Calculated properties

| formula | symmetry | theory | remark | ΔH$_{mix}$ from the P3221 end members S and Te [meV atom⁻¹] |
|---|---|---|---|---|
| TeS2 | C2 | r²SCAN+D3(BJ)-ATM+SOC | doubtful: the cell and its end members may not have kept one structure | 26.75 |